Simulation summary

- WTe2O7 (Pmn21): r2SCAN+D4 lowest optical vibration at Γ 41 cm⁻¹, highest vibration at Γ, with the longitudinal shift 946 cm⁻¹, static permittivity across the layers 15.21
- ordered Mg0.75Cd0.25Te (P-4m2): r2SCAN+rVV10 lowest optical vibration at Γ 36 cm⁻¹, highest vibration at Γ, with the longitudinal shift 288 cm⁻¹, mean frequency of the polar vibrations 194 cm⁻¹
- calcite-type iron borate (R-3c): r2SCAN+U lowest optical vibration at Γ 222 cm⁻¹
- BaRu2O6 (P-31m): r²SCAN lowest optical vibration at Γ 92 cm⁻¹
- YFeO3 (yttrium orthoferrite) (P63cm): r2SCAN+U lowest optical vibration at Γ 97 cm⁻¹
- TiGeWO6 (Cmmm): r²SCAN lowest optical vibration at Γ 113 cm⁻¹
- NiTa2O6 (nickel tantalate) (P321): r2SCAN+U lowest optical vibration at Γ 65 cm⁻¹
- cubic perovskite cesium magnesium fluoride: HSE06 lowest optical vibration at Γ 149 cm⁻¹, highest vibration at Γ, without the longitudinal shift 298 cm⁻¹
- Y2HfGeTe6 (C2/m): r2SCAN+rVV10 lowest optical vibration at Γ -35 cm⁻¹, highest vibration at Γ, with the longitudinal shift 193 cm⁻¹
- CaCoTi2O6 (R3): r2SCAN+U lowest optical vibration at Γ 173 cm⁻¹
- MnTiO4 (Cmmm): r2SCAN+U lowest optical vibration at Γ 144 cm⁻¹
- BaZnGeO4 (barium zinc germanate) (P63): r2SCAN+rVV10 lowest optical vibration at Γ 14 cm⁻¹, highest vibration at Γ, with the longitudinal shift 813 cm⁻¹, mean frequency of the polar vibrations 15 cm⁻¹
- AlNb4V3O16 (Pmm2): r2SCAN+U lowest optical vibration at Γ -93 cm⁻¹
- Na2SnGeBr6 (R3): r2SCAN+rVV10 lowest optical vibration at Γ 27 cm⁻¹, highest vibration at Γ, with the longitudinal shift 213 cm⁻¹, mean frequency of the polar vibrations 77 cm⁻¹
- Sn7Te3S10Cl8 (P1): r2SCAN+rVV10 lowest optical vibration at Γ 8 cm⁻¹, highest vibration at Γ, with the longitudinal shift 405 cm⁻¹
- Gd5Sc3O12 (P1): r²SCAN lowest optical vibration at Γ 82 cm⁻¹
- Cs4OF2 (Cmmm): r2SCAN+rVV10 lowest optical vibration at Γ 40 cm⁻¹, highest vibration at Γ, with the longitudinal shift 314 cm⁻¹
- FeV3O8 (Amm2): r2SCAN+U lowest optical vibration at Γ 145 cm⁻¹
- triclinic copper tungstate: r2SCAN+U lowest optical vibration at Γ 94 cm⁻¹
- NdSbSe (Pnma): r2SCAN+rVV10 lowest optical vibration at Γ 53 cm⁻¹, highest vibration at Γ, with the longitudinal shift 201 cm⁻¹
- CaFeSbO5 (C2/c): r2SCAN+U lowest optical vibration at Γ 48 cm⁻¹
- CoTiTa2O8 (Cmmm): r2SCAN+U lowest optical vibration at Γ 34 cm⁻¹
- Gd2WO6 (P212121): r²SCAN lowest optical vibration at Γ 62 cm⁻¹
- Ba3La2Ge2Se4 (R3m): r2SCAN+rVV10 lowest optical vibration at Γ 41 cm⁻¹, highest vibration at Γ, without the longitudinal shift 175 cm⁻¹